Calculated properties

Q: What does r2SCAN meta-GGA give for the V_Ni–Br complex in trinickel silicide [Pm-3m] (Br coordinated by 11 Ni and 1 Si, one Si displaced from its lattice site onto the Ni sublattice)?
A: The lowest of the three local vibrational mode energies of Br (host atoms fixed) is 16 meV, the Br vibrational energy ħω (middle of three modes, frozen host lattice) is 18 meV and the ħω_max of the three Br modes (fixed host) is 21 meV.